Relaxed structures from a DFT study of In on As's site near the interface of HfO2 on In-terminated InAs(001)

They can include metastable forms and reference structures, such as a clean host or a free molecule. Learned potentials proposed many of the starting structures, and made any amorphous part.

A periodic cell (As39H2Hf42In49O95, charge +2), relaxed in HSE06:
227
Lattice="12.2171 0 0 0 12.2171 0 -0.5656 0.4822 28.2393" pbc="T T T"
In 0.266 9.617 0.007
In 5.108 4.073 0.295
In 9.006 3.866 0.4
In 0.899 2.643 0.48
In 9.419 12.019 0.572
In 2.789 6.67 0.737
In 3.056 0.019 0.907
As 10.803 8 1.684
As 10.908 1.597 1.776
As 4.67 8.118 1.753
As 7.451 10.892 1.836
As 4.662 1.75 1.925
As 1.438 4.775 1.958
As 1.463 10.613 2.109
In 9.067 9.312 3.222
In 9.293 3.05 3.283
In 11.994 6.234 3.331
In 3.044 3.172 3.413
In 6.006 0.19 3.47
In -0.039 12.242 3.484
In 5.722 6.596 3.561
In 3.069 9.238 3.574
As 1.445 1.685 4.91
As 7.616 1.732 4.858
As 10.527 4.725 4.878
As 4.487 4.763 4.936
As 1.393 7.693 4.894
As 7.607 7.82 4.862
As 10.529 10.783 4.898
As 4.544 10.855 5.017
In 9.076 0.151 6.424
In -0.097 3.205 6.406
In 6.087 3.248 6.415
In 9.026 6.247 6.436
In -0.095 9.286 6.398
In 2.954 0.172 6.455
In 2.896 6.238 6.49
In 6.076 9.322 6.486
As 4.489 1.736 7.91
As 10.608 1.67 7.924
As 4.483 7.786 7.927
As 10.587 7.766 7.919
As 1.444 10.804 7.918
As 1.363 4.736 7.996
As 7.513 4.781 7.982
As 7.592 10.842 8.001
In 9.1 3.238 9.406
In -0.11 12.302 9.419
In 5.961 12.37 9.422
In 2.945 3.227 9.468
In -0.136 6.309 9.531
In 5.959 6.294 9.508
In 9.098 9.249 9.517
In 2.975 9.302 9.476
As 7.523 1.722 10.831
As 1.377 1.661 10.902
As 4.386 4.822 11.015
As 10.505 4.794 11.007
As 1.422 7.837 11.045
As 10.717 10.707 10.999
As 4.513 10.807 10.988
As 7.497 7.778 11.058
In 9.008 12.265 12.189
In 6.038 3.285 12.337
In -0.164 3.195 12.388
In 2.909 12.35 12.381
In 2.874 6.332 12.631
In 8.989 6.271 12.633
In 6.032 9.334 12.629
In 0.062 9.351 12.755
As 4.526 1.692 13.697
As 10.329 1.689 13.694
As 7.748 10.853 13.943
As 1.357 4.601 14.025
As 7.335 4.721 14.144
As 10.66 7.672 14.141
As 4.348 7.935 14.192
As 1.582 11.051 14.219
In 6.006 12.374 15.157
In 11.895 0.415 15.276
In 3.149 3.173 15.302
In 8.673 2.844 15.396
In 11.651 5.593 15.48
In 5.562 6.072 15.563
In 9.461 9.486 15.606
In 3.245 9.698 15.943
O 11.15 10.785 15.975
O 10.22 4.182 16.061
O 5.126 10.819 16.216
O 3.973 4.843 16.282
O 6.551 1.66 16.526
O 2.773 1.747 16.687
O -0.141 1.923 16.816
H 8.33 9.293 16.866
O 9.362 1.838 17.138
O 1.603 9.232 17.303
O 8.531 6.548 17.535
O 10.997 8.334 17.538
O -0.345 5.363 17.666
O 5.64 6.337 17.701
Hf -0.241 10.102 17.696
Hf 10.744 3.258 17.794
O 4.129 9.044 17.827
Hf 1.462 1.652 18.059
Hf 5.672 10.363 18.151
Hf 5.814 1.733 18.344
Hf 4.004 5.214 18.275
O 0.835 11.909 18.303
Hf 10.307 6.711 18.417
O 10.123 10.911 18.493
O 7.513 11.458 18.451
O 4.756 3.344 18.614
O 4.859 12.228 18.595
Hf 9.066 0.529 18.706
O 2.367 3.903 18.699
O 7.026 8.935 18.737
O 2.406 6.48 18.843
Hf 7.196 6.895 18.881
O 9.76 4.595 19.117
Hf 2.586 8.665 19.089
O 0.135 3.091 19.179
O 7.536 1.984 19.307
Hf 0.795 5.143 19.442
O 10.035 2.134 19.598
Hf 8.656 9.998 19.626
O 2.572 1.243 19.737
O 0.453 9.593 19.66
O 9.093 7.776 19.782
O 2.888 10.54 19.818
O 7.217 5.086 19.919
O 11.769 6.819 19.938
O 4.255 7.912 20.245
O 5.385 10.355 20.239
Hf 8.427 3.515 20.278
Hf 3.4 3.089 20.405
Hf 1.204 11.476 20.407
O 4.528 5.098 20.478
O 4.983 1.731 20.596
O 9.042 11.848 20.585
Hf 4.223 11.98 20.562
O 11.743 12.54 20.569
O 2.101 4.905 21.033
Hf 11.513 2.377 21.067
O 6.869 7.354 21.093
O 1.725 7.809 21.177
Hf -0.157 8.397 21.214
O 10.183 9.545 21.195
O -0.355 4.506 21.41
Hf 3.323 6.546 21.439
Hf 5.522 8.888 21.588
O 7.648 9.766 21.609
O 1.28 2.537 21.792
O 9.643 3.239 21.932
O 6.803 3.365 21.919
Hf 6.488 5.405 21.905
Hf 8.756 7.948 21.899
O 2.571 12.161 21.875
Hf 10.526 11.529 22.011
O 8.558 5.797 22.118
O 5.67 12.125 22.115
O 0.329 10.433 22.159
O 3.762 2.938 22.433
O 10.7 7.367 22.541
Hf 5.507 1.884 22.643
O 5.021 6.717 22.614
O 3.813 9.128 22.616
O 11.128 1.226 22.674
Hf 10.395 5.108 22.751
Hf 1.289 4.468 22.879
O 8.954 12.322 23.126
Hf 7.183 11.363 23.244
Hf 2.278 1.425 23.27
O 2.847 5.682 23.327
O 6.08 9.619 23.617
O -0.043 5.638 23.823
Hf 9.679 1.95 23.871
O 8.524 8.2 23.889
O 4.078 0.988 24.049
O 10.728 10.624 24.029
O 6.768 1.089 24.131
O 10.904 3.562 24.12
O 6.397 5.258 24.169
O 1.684 3.144 24.304
Hf 0.618 10.568 24.301
O 0.858 12.603 24.266
O 9.687 5.803 24.59
Hf 4.458 6.114 24.589
O 0.241 8.56 24.639
Hf 4.07 9.298 24.551
Hf 10.468 7.843 24.722
O 8.284 3.136 24.771
O 2.591 10.637 24.924
O 2.959 7.652 25.096
O 7.907 10.756 25.054
O 5.422 7.77 25.268
O 10.526 0.957 25.438
Hf 7.162 8.809 25.377
Hf 7.956 5.058 25.534
Hf 11.336 4.793 25.747
Hf 9.736 11.239 25.815
O 4.024 4.628 25.864
O 5.091 10.534 25.927
Hf 7.034 1.931 26.024
Hf 1.181 7.333 26.048
Hf 3.919 12.309 25.972
O 9.687 9.084 26.127
Hf 0.284 1.001 26.199
O 2.345 1.434 26.169
Hf 2.347 3.629 26.211
O 1.154 5.3 26.157
O 11.358 6.834 26.215
O 7.886 6.935 26.346
O -0.066 11.119 26.256
O 5.269 1.364 26.6
O 0.008 3.068 26.586
O 8.263 0.666 26.823
O 9.667 4.629 26.941
O 7.097 3.802 26.985
H 2.791 6.634 27.37
O 7.077 9.233 27.388
O 0.968 8.454 27.696
O 10.068 11.12 27.836
In 8.772 8.096 27.871
O 3.641 11.552 27.869
In 5.406 10.318 28.113
O 0.633 1.057 28.197
O 2.415 3.554 28.154

A periodic cell (As39H2Hf42In49O95, charge +1, net moment 1 μB), relaxed in HSE06:
227
Lattice="12.2171 0 0 0 12.2171 0 -0.5656 0.4822 28.2393" pbc="T T T"
In 5.948 3.752 0.18
In 11.752 3.174 0.309
In 9.329 11.834 0.536
In 2.684 6.711 0.799
In 2.971 12.225 0.872
As 1.221 4.719 1.759
As 4.604 8.068 1.846
As 10.511 1.53 1.882
As 4.611 1.778 1.854
In 7.772 5.109 1.891
As 7.34 10.806 1.865
As 9.754 7.055 2.042
As 1.407 10.622 2.263
In 2.882 3.166 3.264
In 11.917 6.071 3.409
In 8.766 9.152 3.393
In 12.048 0.081 3.505
In 5.885 0.177 3.469
In 8.937 3.13 3.454
In 5.778 6.409 3.558
In 3.025 9.177 3.662
As 10.403 10.715 4.846
As 1.363 1.696 4.903
As 4.297 4.708 4.9
As 1.271 7.638 4.9
As 7.463 1.604 5.001
As 10.485 4.598 5.036
As 7.368 7.784 5.12
As 4.465 10.839 5.069
In 5.887 3.191 6.414
In 11.994 9.248 6.388
In 2.84 0.152 6.457
In 12.076 3.145 6.52
In 2.774 6.169 6.493
In 8.959 6.187 6.49
In 8.965 12.241 6.469
In 5.91 9.327 6.651
As 10.51 1.578 7.945
As 1.331 10.763 7.909
As 4.348 1.695 7.968
As 7.374 4.712 7.972
As 4.316 7.725 7.983
As 10.496 7.74 7.96
As 1.294 4.704 8.081
As 7.496 10.803 8.116
In 8.984 3.18 9.382
In 12.017 12.246 9.447
In 2.856 3.196 9.547
In 5.861 6.245 9.514
In 2.835 9.265 9.506
In 5.861 12.366 9.468
In 11.992 6.286 9.565
In 9.017 9.198 9.576
As 1.269 1.618 10.939
As 7.45 1.686 10.868
As 10.394 4.751 10.986
As 10.65 10.656 11.044
As 4.409 10.77 10.989
As 4.308 4.797 11.067
As 7.402 7.724 11.074
As 1.31 7.812 11.101
In 8.953 12.23 12.214
In 11.927 3.164 12.392
In 5.999 3.286 12.357
In 2.826 12.316 12.393
In 8.922 6.238 12.632
In 5.947 9.308 12.615
In 2.787 6.315 12.666
In -0.02 9.327 12.822
As 4.487 1.651 13.667
As 10.221 1.671 13.736
As 7.691 10.788 13.946
As 1.24 4.573 14.01
As 7.329 4.686 14.151
As 10.559 7.643 14.184
As 4.286 7.935 14.186
As 1.514 11.043 14.252
In 5.983 12.355 15.128
In 3.09 3.159 15.215
In 11.825 0.416 15.295
In 8.533 2.745 15.476
In 11.538 5.542 15.493
In 5.577 6.082 15.493
In 9.383 9.465 15.669
In 3.231 9.715 15.935
O 11.077 10.771 15.985
O 10.101 4.141 16.096
O 3.916 4.884 16.067
O 5.122 10.827 16.226
O 6.663 1.691 16.438
O 2.722 1.726 16.598
O -0.155 1.966 16.784
H 8.268 9.29 16.967
O 9.4 1.745 17.155
O 1.578 9.25 17.287
O 5.614 6.32 17.636
O 8.428 6.528 17.622
O 10.919 8.345 17.576
O 11.791 5.364 17.669
Hf -0.268 10.102 17.691
Hf 10.712 3.233 17.801
O 4.125 9.054 17.798
Hf 1.457 1.694 18.008
Hf 3.871 5.275 18.074
Hf 5.656 10.375 18.174
Hf 5.827 1.814 18.263
O 4.685 3.355 18.332
O 0.812 11.936 18.261
O 7.52 11.397 18.449
Hf 10.235 6.707 18.457
O 10.118 10.915 18.524
O 4.897 12.295 18.513
O 2.28 3.913 18.561
Hf 9.061 0.505 18.734
O 2.301 6.534 18.69
Hf 7.083 6.814 18.963
O 6.897 8.888 18.953
O 9.738 4.586 19.126
Hf 2.577 8.684 19.064
O 0.106 3.096 19.181
O 7.541 2.029 19.25
Hf 0.773 5.166 19.417
O 10.021 2.121 19.619
O 0.475 9.629 19.633
Hf 8.64 9.963 19.631
O 2.584 1.278 19.674
O 9.007 7.768 19.813
O 2.914 10.587 19.77
O 11.744 6.851 19.942
O 4.344 5.114 20.059
O 7.231 5.081 20.063
O 4.334 7.926 20.18
Hf 3.454 3.223 20.251
Hf 8.459 3.499 20.292
O 5.354 10.477 20.252
Hf 1.228 11.521 20.345
O 5.03 1.897 20.458
Hf 4.235 12.137 20.478
O 11.732 12.544 20.527
O 8.995 11.831 20.621
O 2.123 4.92 20.985
Hf 11.546 2.375 21.071
O 1.818 7.866 21.073
O 10.223 9.536 21.142
Hf -0.08 8.422 21.198
O -0.295 4.536 21.383
Hf 3.438 6.53 21.389
O 6.875 7.322 21.435
Hf 5.619 8.923 21.491
O 7.685 9.776 21.642
O 1.252 2.544 21.799
O 2.624 12.189 21.827
Hf 8.872 7.983 21.935
O 9.72 3.236 21.966
O 6.968 3.307 22.022
O 8.861 5.867 22.031
Hf 10.525 11.54 21.986
O 5.76 12.349 21.966
O 0.37 10.459 22.115
O 3.726 2.938 22.313
Hf 6.881 5.329 22.277
O 4.984 5.673 22.506
Hf 5.511 1.979 22.623
O 10.842 7.448 22.592
O 11.216 1.173 22.679
Hf 10.544 5.098 22.772
O 4.178 8.106 22.759
Hf 1.386 4.477 22.872
Hf 2.32 1.478 23.21
Hf 7.169 11.443 23.182
O 8.988 12.383 23.176
O 2.7 5.894 23.292
O 5.672 10.034 23.287
O 0.053 5.661 23.818
Hf 9.789 1.974 23.882
O 8.626 8.121 23.91
O 10.716 10.618 23.915
O 4.088 1.059 24.083
O 6.741 1.116 24.13
O 11.103 3.518 24.103
Hf 0.629 10.579 24.238
O 1.774 3.166 24.345
O 6.867 5.41 24.306
O 1.038 12.622 24.343
Hf 4.462 6.182 24.401
Hf 4.175 9.281 24.523
O 9.836 5.743 24.645
Hf 10.587 7.776 24.724
O 0.333 8.583 24.65
O 2.616 10.522 24.7
O 8.457 3.086 24.923
O 7.916 10.607 24.898
O 5.64 7.816 25.095
O 3.117 7.66 25.247
O 10.606 0.97 25.448
O 4.141 4.56 25.403
Hf 7.391 8.616 25.524
Hf 11.587 4.795 25.685
Hf 9.769 11.224 25.703
Hf 8.195 5.025 25.849
Hf 7.121 1.861 26.006
O 5.007 10.481 25.981
Hf 3.949 12.349 25.999
Hf 1.294 7.415 26.11
O 9.757 9.089 26.05
O -0.195 11.092 26.075
Hf 0.369 1.117 26.169
O 1.335 5.339 26.175
O 11.512 6.818 26.228
Hf 2.581 3.719 26.3
O 2.467 1.56 26.407
O 8.118 6.944 26.499
O 8.354 0.501 26.743
O 5.386 1.226 26.672
O 0.141 3.088 26.775
O 6.934 3.717 26.911
O 10.015 4.509 27.002
O 7.183 9.329 27.418
H 2.764 6.749 27.452
O 0.978 8.611 27.709
O 10.012 10.817 27.897
O 3.559 11.515 27.853
O 3.389 4.128 27.994
In 9.084 8.64 28.011
O 0.555 12.673 27.995
In 5.323 10.239 28.125
In -0.003 10.512 28.113

A periodic cell (As39H2Hf42In49O95, charge +1, net moment 1 μB), relaxed in HSE06:
227
Lattice="12.2171 0 0 0 12.2171 0 -0.5656 0.4822 28.2393" pbc="T T T"
In 5.118 2.357 0.411
In 0.983 2.641 0.431
In 8.379 6.779 0.428
In 9.45 12.164 0.44
In 7.264 4.115 0.786
In 2.761 6.647 0.785
In 2.689 11.738 0.944
As 10.511 7.84 1.577
As 10.836 1.754 1.7
As 4.549 8.164 1.845
As 7.467 10.986 1.755
As 1.348 4.772 1.941
As 0.949 10.253 2.062
As 4.039 1.192 2.405
In 9.037 3.066 3.162
In 9.037 9.353 3.176
In 11.806 6.253 3.283
In 12.014 12.269 3.372
In 2.811 3.242 3.539
In 5.671 6.647 3.623
In 2.828 9.257 3.59
In 6.019 12.228 3.579
As 10.386 4.659 4.824
As 1.275 1.629 4.944
As 7.531 1.681 4.897
As 4.447 4.745 4.933
As 1.271 7.601 4.906
As 7.57 7.865 4.878
As 10.453 10.796 4.9
As 4.42 10.752 5.066
In 5.999 3.189 6.438
In 11.957 3.171 6.408
In 8.966 6.213 6.409
In 12.023 9.25 6.38
In 2.859 0.15 6.456
In 2.804 6.181 6.497
In 5.965 9.246 6.538
In 8.973 12.311 6.456
As 4.379 1.714 7.93
As 10.497 7.742 7.922
As 1.353 10.767 7.911
As 10.491 1.631 7.955
As 1.255 4.684 7.992
As 7.429 4.762 7.97
As 4.377 7.714 7.967
As 7.483 10.795 8.028
In 9 3.224 9.418
In -0.186 12.274 9.422
In 5.872 12.355 9.432
In 2.84 3.206 9.493
In 5.881 6.244 9.534
In 12.009 6.293 9.525
In 9.016 9.218 9.53
In 2.88 9.274 9.486
As 7.445 1.693 10.846
As 1.281 1.637 10.925
As 4.295 4.793 11.045
As 10.427 4.784 10.998
As 10.647 10.678 11.005
As 4.425 10.788 10.984
As 7.419 7.75 11.065
As 1.333 7.817 11.067
In 8.951 12.244 12.204
In 5.983 3.279 12.35
In 11.949 3.181 12.401
In 2.833 12.331 12.392
In 8.932 6.263 12.636
In 5.967 9.333 12.618
In 2.795 6.327 12.665
In -0.01 9.344 12.786
As 4.484 1.659 13.687
As 10.233 1.681 13.726
As 1.253 4.591 14.025
As 7.722 10.794 13.95
As 7.338 4.686 14.134
As 10.579 7.666 14.18
As 4.3 7.952 14.182
As 1.516 11.051 14.245
In 6.006 12.359 15.125
In 3.104 3.182 15.242
In 11.832 0.438 15.304
In 8.549 2.746 15.481
In 11.544 5.566 15.507
In 5.603 6.101 15.492
In 9.429 9.453 15.722
In 3.247 9.73 15.951
O 11.084 10.81 16.024
O 10.111 4.153 16.095
O 3.936 4.916 16.069
O 5.143 10.834 16.231
O 6.685 1.708 16.427
O 2.741 1.748 16.624
O -0.134 1.992 16.783
H 8.221 9.334 16.938
O 9.424 1.746 17.166
O 1.59 9.294 17.305
O 5.641 6.363 17.635
O 8.45 6.586 17.646
O 10.914 8.385 17.574
O 11.798 5.405 17.675
Hf -0.252 10.142 17.726
Hf 10.726 3.253 17.804
O 4.143 9.072 17.818
Hf 1.466 1.718 18.03
Hf 3.889 5.331 18.075
Hf 5.679 10.396 18.186
Hf 5.847 1.842 18.256
O 4.722 3.402 18.328
O 0.808 11.97 18.296
Hf 10.251 6.755 18.497
O 7.537 11.427 18.503
O 4.917 12.319 18.502
O 2.305 3.958 18.559
O 10.126 10.928 18.587
O 2.312 6.579 18.681
Hf 9.082 0.527 18.768
Hf 7.101 6.858 18.981
O 6.92 8.923 18.99
O 9.748 4.618 19.117
Hf 2.59 8.714 19.086
O 7.561 2.059 19.239
O 0.124 3.127 19.178
Hf 0.791 5.201 19.417
O 10.04 2.15 19.619
O 2.615 1.333 19.686
O 0.491 9.647 19.655
Hf 8.645 10.004 19.716
O 2.926 10.628 19.761
O 9.026 7.811 19.87
O 11.77 6.89 19.954
O 7.255 5.133 20.081
O 4.37 5.174 20.051
Hf 3.504 3.263 20.226
O 4.335 7.972 20.224
Hf 8.469 3.537 20.285
O 5.362 10.503 20.257
O 5.067 1.923 20.431
Hf 1.24 11.53 20.389
Hf 4.258 12.169 20.468
O 11.766 0.352 20.592
O 9.02 11.891 20.697
O 2.157 4.956 20.98
Hf 11.538 2.425 21.081
O 1.835 7.886 21.112
Hf -0.059 8.457 21.24
O 10.223 9.582 21.209
O -0.275 4.576 21.366
Hf 3.465 6.56 21.436
O 6.874 7.367 21.491
Hf 5.62 8.964 21.526
O 7.675 9.819 21.71
O 1.214 2.544 21.848
O 2.662 12.202 21.832
O 9.713 3.322 21.941
O 5.83 12.39 21.939
O 6.972 3.333 22.016
Hf 8.87 8.03 22.028
Hf 10.558 11.564 22.05
O 8.857 5.938 22.085
O 0.414 10.463 22.135
O 3.731 2.934 22.275
Hf 6.886 5.359 22.288
O 4.981 5.649 22.513
Hf 5.52 2.006 22.6
O 10.868 7.502 22.618
O 11.08 1.246 22.661
Hf 1.409 4.518 22.844
Hf 10.564 5.157 22.775
O 4.23 8.106 22.826
Hf 2.314 1.465 23.225
O 5.6 10.138 23.275
Hf 7.129 11.479 23.258
O 2.75 5.895 23.354
O 9.008 12.291 23.393
O 0.084 5.655 23.812
Hf 9.756 2.018 23.943
O 8.677 8.217 24.017
O 10.835 10.631 23.974
O 4.12 1.103 24.071
O 11.015 3.57 24.119
O 0.894 0.427 24.221
O 6.67 1.111 24.18
O 1.834 3.197 24.279
O 6.758 5.476 24.312
Hf 0.717 10.604 24.306
Hf 4.589 6.199 24.447
O 9.854 5.856 24.602
Hf 4.254 9.324 24.589
O 0.45 8.589 24.655
O 8.287 3.137 24.793
Hf 10.653 7.873 24.767
O 2.747 10.685 24.759
O 5.765 7.91 25.095
O 7.831 10.602 25.051
O 3.235 7.699 25.315
O 10.593 1.006 25.471
O 4.149 4.664 25.608
Hf 9.692 11.285 25.622
Hf 11.522 4.811 25.736
Hf 7.472 8.642 25.734
Hf 8.31 5.018 25.799
Hf 6.991 2.041 26.006
O 5.091 10.568 26.034
Hf 3.935 12.359 25.97
Hf 2.509 3.686 26.138
Hf 1.371 7.352 26.065
O 9.993 9.23 26.131
Hf 0.334 0.986 26.199
O 2.379 1.406 26.15
O 1.354 5.327 26.187
O 11.56 6.845 26.215
O 0.087 11.115 26.219
O 0.219 3.084 26.55
O 8.14 6.897 26.561
O 8.166 0.713 26.709
O 5.157 1.59 26.802
O 9.935 4.511 26.84
O 7.154 3.823 27.037
H 2.9 6.624 27.488
O 0.991 8.436 27.705
O 6.905 8.956 27.671
O 10.038 11.289 27.656
In 11.475 9.738 27.906
O 3.577 11.579 27.862
O 2.611 3.452 28.103
O 0.59 1.061 28.212
In 5.321 10.277 28.195

A periodic cell (As39H2Hf42In49O95), relaxed in HSE06:
227
Lattice="12.2171 0 0 0 12.2171 0 -0.5656 0.4822 28.2393" pbc="T T T"
In 0.894 2.611 0.444
In 5.081 2.559 0.45
In 8.278 6.789 0.417
In 9.486 12.183 0.479
In 2.76 6.643 0.797
In 7.269 4.175 0.851
In 2.714 11.771 0.957
As 10.471 7.787 1.573
As 10.854 1.748 1.783
As 4.563 8.158 1.845
As 7.48 10.999 1.77
As 1.341 4.764 1.939
As 0.994 10.259 2.068
As 4.085 1.224 2.39
In 8.904 3.191 3.004
In 9.051 9.344 3.169
In 11.8 6.23 3.294
In 12.043 12.251 3.383
In 2.806 3.229 3.537
In 5.686 6.634 3.614
In 2.849 9.243 3.592
In 6.045 12.26 3.599
As 10.369 4.612 4.8
As 7.594 1.693 4.89
As 4.458 4.73 4.929
As 1.281 7.59 4.905
As 7.582 7.855 4.879
As 10.467 10.78 4.906
As 1.289 1.618 4.964
As 4.437 10.757 5.06
In 6.03 3.162 6.414
In 11.946 3.172 6.389
In 8.995 6.191 6.386
In 12.037 9.239 6.378
In 8.976 12.309 6.446
In 2.881 0.145 6.46
In 2.815 6.168 6.49
In 5.978 9.243 6.528
As 4.401 1.711 7.933
As 10.507 7.729 7.921
As 1.366 10.761 7.914
As 10.503 1.621 7.956
As 1.263 4.67 7.986
As 7.439 4.757 7.958
As 4.387 7.709 7.961
As 7.5 10.783 8.028
In 9.008 3.219 9.405
In -0.175 12.27 9.418
In 5.89 12.346 9.426
In 2.852 3.2 9.483
In 5.895 6.237 9.52
In 12.025 6.283 9.516
In 9.027 9.206 9.525
In 2.892 9.267 9.48
As 7.457 1.689 10.846
As 1.295 1.631 10.925
As 4.306 4.789 11.039
As 10.436 4.778 10.994
As 10.656 10.671 11.003
As 4.438 10.782 10.983
As 7.429 7.741 11.066
As 1.344 7.811 11.066
In 8.964 12.24 12.201
In 5.991 3.274 12.345
In 11.959 3.177 12.395
In 2.845 12.325 12.388
In 8.944 6.255 12.632
In 5.977 9.327 12.616
In 2.808 6.322 12.659
In -0.002 9.339 12.78
As 4.49 1.658 13.688
As 10.243 1.678 13.725
As 1.26 4.59 14.022
As 7.726 10.797 13.95
As 7.34 4.686 14.133
As 10.586 7.664 14.178
As 4.309 7.949 14.184
As 1.525 11.047 14.242
In 6.009 12.359 15.129
In 3.106 3.18 15.243
In 11.843 0.436 15.301
In 8.555 2.749 15.475
In 11.551 5.566 15.506
In 5.607 6.098 15.497
In 9.429 9.458 15.71
In 3.247 9.726 15.95
O 11.092 10.805 16.014
O 10.117 4.154 16.091
O 3.939 4.913 16.073
O 5.14 10.837 16.233
O 6.681 1.707 16.431
O 2.739 1.748 16.625
O -0.134 1.988 16.784
H 8.232 9.317 16.934
O 9.422 1.752 17.159
O 1.591 9.292 17.303
O 5.639 6.362 17.638
O 8.445 6.578 17.646
O 10.918 8.379 17.572
O 11.798 5.402 17.675
Hf -0.254 10.138 17.723
Hf 10.726 3.253 17.804
O 4.14 9.073 17.816
Hf 1.466 1.715 18.034
Hf 3.886 5.332 18.08
Hf 5.673 10.398 18.19
Hf 5.844 1.843 18.26
O 4.721 3.404 18.333
O 0.81 11.967 18.296
Hf 10.249 6.751 18.493
O 7.534 11.424 18.486
O 4.913 12.322 18.508
O 2.305 3.96 18.562
O 10.125 10.926 18.567
O 2.309 6.581 18.677
Hf 9.079 0.524 18.758
Hf 7.099 6.855 18.988
O 6.915 8.923 18.982
O 9.746 4.615 19.115
Hf 2.588 8.714 19.089
O 7.559 2.056 19.239
O 0.124 3.125 19.176
Hf 0.789 5.201 19.42
O 10.04 2.147 19.613
O 2.62 1.34 19.685
O 0.491 9.642 19.651
Hf 8.641 10 19.707
O 2.925 10.63 19.762
O 9.021 7.806 19.862
O 11.765 6.888 19.953
O 7.25 5.126 20.08
O 4.368 5.178 20.055
Hf 3.502 3.264 20.233
O 4.332 7.977 20.222
Hf 8.465 3.536 20.285
O 5.362 10.51 20.26
O 5.067 1.926 20.439
Hf 1.235 11.523 20.395
Hf 4.256 12.174 20.478
O 11.767 0.353 20.587
O 9.023 11.886 20.668
O 2.155 4.962 20.98
Hf 11.537 2.423 21.082
O 1.831 7.886 21.109
Hf -0.066 8.456 21.242
O 10.224 9.58 21.192
O -0.279 4.574 21.362
Hf 3.465 6.567 21.442
O 6.869 7.361 21.483
Hf 5.627 8.969 21.527
O 7.679 9.809 21.688
O 1.217 2.546 21.843
O 2.654 12.206 21.83
O 9.709 3.319 21.936
O 6.97 3.334 22.024
Hf 8.867 8.032 22.021
Hf 10.543 11.567 22.044
O 5.82 12.394 21.958
O 8.851 5.937 22.081
O 0.406 10.457 22.13
O 3.729 2.942 22.28
Hf 6.884 5.357 22.304
O 4.978 5.655 22.521
Hf 5.515 2.01 22.616
O 10.861 7.502 22.614
O 11.084 1.246 22.661
Hf 1.405 4.522 22.843
Hf 10.557 5.155 22.775
O 4.225 8.115 22.821
Hf 2.305 1.465 23.234
O 5.615 10.127 23.277
Hf 7.116 11.503 23.309
O 8.981 12.322 23.327
O 2.744 5.9 23.353
O 0.076 5.656 23.804
Hf 9.743 2.016 23.938
O 8.667 8.222 24.004
O 10.805 10.638 23.96
O 4.114 1.101 24.062
O 11.006 3.569 24.111
O 0.887 0.42 24.213
O 6.661 1.115 24.211
O 1.817 3.2 24.277
O 6.751 5.466 24.323
Hf 0.696 10.597 24.306
Hf 4.579 6.199 24.46
O 9.846 5.85 24.601
Hf 4.243 9.331 24.587
O 0.431 8.583 24.654
O 2.715 10.653 24.739
O 8.287 3.137 24.807
Hf 10.639 7.868 24.774
O 5.756 7.911 25.098
O 7.854 10.62 25.064
O 3.227 7.7 25.315
O 10.58 1.005 25.465
O 4.127 4.663 25.613
Hf 11.517 4.809 25.731
Hf 7.471 8.649 25.726
Hf 9.723 11.275 25.672
Hf 8.305 5.018 25.829
O 5.085 10.596 26.012
Hf 3.964 12.4 25.989
O 2.375 1.412 26.127
Hf 7.009 2.051 26.055
Hf 2.486 3.68 26.148
Hf 1.36 7.354 26.072
O 9.982 9.217 26.137
Hf 0.331 0.982 26.192
O 1.341 5.328 26.175
O 11.552 6.841 26.215
O 0.023 11.116 26.196
O 0.199 3.076 26.547
O 8.14 6.914 26.545
O 8.181 0.711 26.748
O 5.161 1.615 26.794
O 9.942 4.52 26.85
O 7.192 3.815 27.078
H 2.882 6.623 27.488
O 6.897 8.997 27.648
O 0.981 8.432 27.714
O 10.04 11.267 27.698
O 3.584 11.59 27.859
In 11.45 9.699 27.982
O 2.542 3.451 28.109
O 0.602 1.036 28.187
In 5.327 10.311 28.2
